First-principles data

r2SCAN+rVV10 predicts that the reaction [C4H9S]* + RuCpEt(CO)2 → [C4H9S]Ru(C5H5)Et(CO)* + CO (RuCpEt(CO)2 = dicarbonyl(cyclopentadienyl)(ethyl)ruthenium) at a full inhibitor layer of butanethiol (bound by BuSH → C4H9S* + ½ H2; 5.7 per nm²), less one molecule per cell, on clean (0001) surface of ruthenium (simulation cell cross-section 1.57 nm²) (remark: not checked against measurements; from a constrained structure, not a true saddle) has an energy of the transition state with respect to the separated reactants of 2.06 eV and a ΔE‡ (from the adsorbed state) of 2.66 eV. GGA-PBEsol predicts that a W adatom on Ir(111) (adsorption only, no surface reaction) (remark: the same calculation in r2SCAN+rVV10 missed its lab check) has an adatom adsorption energy vs. free atom, sign chosen so that positive means bound of 7.41 eV. LAK on r2SCAN geometries gives an O atom (bonded to 2 In and 2 Zn; 3.99 Å from the defect) at interstitial H (charge +1; as a hydroxyl; nearest metals Zn at 2.3 Å, In at 2.5 Å, Zn at 2.7 Å, Zn at 2.7 Å and Zn at 2.8 Å) in amorphous In-Zn oxide (In:Zn = 1:3) (remark: such values missed their lab check; a learned potential made the glass; includes a lasting rearrangement of the glass) an oxygen-17 quadrupolar coupling C_Q of 3.15 MHz. rev-vdW-DF2 gives the δ-Ni2Si(100) slab in which one Ni atom 4.4 Å below the Ni-terminated surface is replaced by Hf (cell edges b₀ < a₀ < c₀) (remark: this method missed its lab check on pure metals; the clean slab may be magnetic) an E_sub (Hf from Hf(s), Ni to FM Ni(s)) of 0.50 eV. r²SCAN gives a Sb dopant on a N site (SbN) in beta-Si3N4 (lowest-energy structure taken separately for each charge) (remark: not checked against measurements) a minimum eigenvalue of the elastic dipole tensor P(q = +2), electron chemical potential at the VBM (positive for a defect that expands the host) of 7.1 eV, a median eigenvalue of Pij for q = +2 and EF = Ev (positive = lattice expansion) of 44.0 eV and a largest eigenvalue of the defect force-dipole tensor at charge +2, with the Fermi level at the valence band edge (positive when the defect expands the lattice) of 44.0 eV. transition-state theory on optB88-vdW//r2SCAN+rVV10 predicts that TaCl5 adsorbed on SiOCH, modeled as methylated amorphous SiO2 with 2.8 Si-CH3 and 1.4 OH per nm² (1.45 nm² slab cell, gas phase at 10 Pa) (remark: not checked against measurements; one patch of a glass that a learned potential made; the slab may have a lower form) has a log10(equilibrium coverage) of the molecularly adsorbed species at 250 °C, as a fraction of sites and with reactions neglected of -4.8. LAK predicts that As1 C1 V3 in Cmcm (r2SCAN-optimized geometry with lattice parameters a < c < b) has a resistivity–mean free path product for transport along a, constant-λ approximation of 11.0 ×10⁻¹⁶ Ω m², a ρλ along the b axis at constant λ of 17.7 ×10⁻¹⁶ Ω m², a ρλ along the c axis at constant λ of 11.0 ×10⁻¹⁶ Ω m² and a resistivity-mean free path product ρλ in the constant-λ approximation (from the orientationally averaged conductivity) of 12.6 ×10⁻¹⁶ Ω m². ωB97M-V/C-PCM//B3LYP-D4 gives the aqueous cleavage of the Si-O bond of Si(OH)3-OAl(OH)3⁻ (a cluster model of a silicate of Al) by water (associative mechanism in pure water, 3 extra explicit H2O, alternative to the lowest-energy path found) (remark: this method missed its lab check; the metal has fewer neighbors than in many solids, so may react far more easily than its film; the metal may hold too few waters; forms with a further bridge, which can be much lower, were left out) an effective activation Gibbs energy at 25 °C (maximum rise above the lowest preceding minimum, reactants included) of 119.3 kJ mol⁻¹. r2SCAN+rVV10 gives N adsorbed on clean Mo(110), coverage 10.7 nm⁻² (0.84 nm^2 surface supercell) (remark: a rebuilt layer, which a real surface needn't reach; from a provisional projection) a ⟨ICOHP⟩ of intact Mo–Mo back bonds prior to surface modification (lifted surface Mo bearing 3 added N) of -2.23 eV and an average ICOHP of the intact back bonds to Mo after modification, for a lifted surface Mo atom bonded to 3 added N of -1.35 eV. r2SCAN on HSE06 geometries predicts that an Al dopant on a Ti site (AlTi) in tetragonal SrTiO3 (charge +1, spin 1, about C1 symmetry, nucleus: O with 2 Ti at 1.96 Å and 2 Sr at 2.62 to 2.71 Å, 2.71 Å from the atom with the most spin, mean of 2 alike) (remark: some of the distortion may be the host's own) has a ¹⁷O nuclear quadrupole coupling e²Qq/h of -1.35 MHz and a spin density integrated over the atom's Voronoi cell of 0.071 electrons. r2SCAN+rVV10 gives the reaction O-H* + Hf(NMe2)4 → O-Hf(NMe2)3* + HNMe2 (first ligand exchange) on hydroxylated β-Ga2O3(010) with 5.8 terminal and 5.8 bridging OH/nm² (periodic surface cell, 1.37 nm²) (remark: other bonds change too) a d(H–N) at the TS (bond formed) of 1.56 Å, a d(Hf–O) at the TS (bond formed) of 2.25 Å, a TS bond length of the O–H bond that is cleaved of 1.06 Å, a TS bond length of the Hf–N bond that is cleaved of 2.23 Å and a lower bound on the imaginary frequency of the transition state of 192 cm-1. r2SCAN+rVV10 on rev-vdW-DF2 geometries gives an ordered monolayer of the carboxylic acid C9H18O2 (R-COOH → RCOO* + ½ H2, R = octyl) on pristine (111) facet of Au (coverage 4.58 molecules nm⁻², 1 per surface cell) (remark: not checked against measurements; without the herringbone reconstruction) a per-molecule reaction energy ΔEr (from the uncoated surface and gaseous reactant, ΔEr < 0 favorable) of -0.41 eV and a bare-surface work function Φ0 of 5.25 eV. HSE06 on r2SCAN geometries gives an In atom (bonded to 6 O; 3.61 Å from the defect) at an O vacancy (charge 0; the missing O was bonded to 2 In, 1 Ga and 1 Zn; nearest metals Ga at 1.6 Å, In at 1.9 Å, Zn at 2.0 Å, In at 2.3 Å and In at 3.6 Å) in amorphous InGaZnO4 cooled from the melt at 270 K/ps (remark: such values missed their lab check, which had only other elements; a learned potential made the glass) a C_Q(¹¹⁵In) of 113 MHz. r2SCAN+rVV10 predicts that a 3-layer stack of WSi2N4 in AbBcBbA BcCaCcB CbBaBbC stacking (site letters run upward through the stack, cations lowercase and anions uppercase) (remark: not checked against measurements) has an interlayer E_bind (per interface) of 28.86 meV/Å^2, a ΔV (top vacuum − bottom vacuum) of 133.2 mV and a 2D polarization Pz (+z upward, normal to the layers) of 1.179 pC/m. PBEsol ΔSCF on HSE06 geometries predicts that a Ga atom (bonded to 6 O at 1.94 to 2.10 Å; 7.0 Å into the β-Ga2O3 from the interface) in a stack of a-SiO2/β-Ga2O3(-201) (remark: atoms' shifts narrowly missed their lab check; one small model of the interface) has a Ga 2p BE shift vs. the mean BE inside β-Ga2O3 of -0.09 eV, an initial-state part of the Ga 2p shift (relative to the mean line inside the β-Ga2O3) of -0.14 eV and a final-state (screening) part of the Ga 2p shift (relative to the mean line inside the β-Ga2O3) of 0.05 eV. HSE06 (partly with r2SCAN force constants) + T-matrix and Boltzmann transport predicts that a F dopant on an As site (FAs) in cubic BAs in F-43m (300 K, 1E20 defects/cm3, defect charge +1 e, 1 unpaired e⁻, F relaxed away from the ideal site, RTA solution without free-carrier scattering) (remark: the same calculation in r2SCAN missed its lab check on dopants that give free carriers; leaves out scattering by the defect's spin or reorientation; from a small supercell, whose images affect the defect strongly) has a 50% accumulation frequency of the lattice thermal conductivity of 1.7 THz and a phonon MFP Λ at κ_cum/κL = 50% of 830 nm. DFT-LDA predicts that bilayer WSe2 (0° twist, sliding from AbA BcB to AbA CaC) (P⊥ = 0.5 GPa, sites bottom → top, anions uppercase) (remark: not checked against measurements) has a shear-type domain boundary energy (Frenkel-Kontorova) of 1.163 eV/nm, an energy per unit length of a tensile strain soliton (FK model) of 1.811 eV/nm and a FK-model width of a tensile domain boundary of 5.47 nm. r²SCAN predicts that V_O near the a-HfO2/a-In3GaZn2O8 interface (site in the amorphous In3GaZn2O8 film, 6.6 Å off interface 2, bonds to 1 gallium, 1 indium and 1 zinc) (remark: one site in one model; shallow levels aren't counted; the defect moves or rebonds away from this site; a nearby site is lower; a lower state of another sort isn't counted; a lower structure may be missing) has a lowest-formation-energy charge state with the Fermi level at the valence band edge of amorphous In3GaZn2O8 of 2 e and an equilibrium charge state at EF = EC in a-In3GaZn2O8 of 0.00 e. r2SCAN+rVV10 on rescaled rev-vdW-DF2 geometries gives inward carbon diffusion at RuAl(100) (Al-terminated) (1.4 carbon atoms nm⁻², surface to subsurface (depth ≤ 2.15 Å), most stable site in each region) (remark: not checked against measurements) an overall ΔE‡ (no ZPE correction) of 1.81 eV. GGA-PBEsol predicts that Y–Ti co-doped polar o-phase ZrO2 (Pca2_1) with Y on 6.25% and Ti on 3.12% of cation sites, compensated by vacancies on 1.56% of O sites (no applied stress, random alloy modelled by one Zr29Y2TiO63 SQS, single-domain, axis convention: 1 the longest axis, 3 parallel to P on the fluorite-referenced branch) (remark: not checked against measurements; uncertain, as one strain is very soft) has a d31 of -2.4 pm/V, a d32 of -3.0 pm/V, a d15 of -2.4 pm/V and a d24 of 11.0 pm/V. r2SCAN+rVV10 gives a free-standing (101) film of 6 cation layers cut from polar orthorhombic (Pca21) Hf0.5Zr0.5O2 (polar axis c, Hf and Zr in alternate planes, with 1 × (F⁻ added on the positive face and O replaced by F on the negative face) per 37 Å² cell) (remark: not checked against measurements; the k-mesh can miss a band edge) an EA (bulk band edge, positive polar face) of 2.78 eV and an E_vac − E_CBM(bulk) at the negative polar face of 3.10 eV. CCSD(T)//ωB97X-D3(BJ) predicts that the F⁻ + AlF(NH2)⁺ ion-pair channel of gas-phase AlF2(NH2) under electron impact (remark: not checked against measurements) has a thermochemical reaction threshold ΔE(0 K) of 11.07 eV. rev-vdW-DF2 gives CH3CHCCCH2 adsorbed on Ru/Si-terminated CsCl-type RuSi(110) a zero-point energy change on adsorption (ΔZPE) of 0.09 eV, a q_ads (Bader) of -1.52 e, a work function shift on adsorption at 1 adsorbate per 0.97 nm² of -0.61 eV and a highest adsorbate normal-mode frequency (harmonic approximation) of 3096 cm-1. HSE gives an oxygen vacancy in a TiN(001)/a-HfO2/TiN(001) electrode stack (2-fold Hf-coordinated site in a-HfO2, 4.3 Å from the electrode's outermost plane at interface 1, 8.6×10¹³ cm⁻²) (remark: one site in one model; only metastable here) a number of electrons the electrode gains from the defect, from Bader analysis of 0.46 and a d_min(Hf–Hf) across the vacancy of 3.78 Å.